DFT results

Within PET-MAD-S 1.6 (machine-learned potential), Zr substituting for Ta in Ta4Mo5 (I4/mmm) (1 in 12) is found to have a substitution energy of 0.43 eV.
Within r²SCAN, Si substituting for Al (next to 8 Al, 2 Sc and 2 Ti) in ScTiAl6 (P4/mmm) (1 in 24) is found to have a substitution energy of 0.49 eV.